First-principles data

SrSbNO2 (Ima2)
functional: DFT-r2SCAN
volume: 13.1 Å³/atom